Simulation summary

We ran HSE12s on V$_4$Ru$_4$Ir$_5$(100) surface in I4/m (14.5 Å film) and found that its calculated band gap is 0.00 eV.
We ran DFT (r2SCAN) on Pt substituting for Rh in HfRh2Ga in I4/mmm (1 in 16) and found that its ΔE$_{sub}$ is 0.04 eV.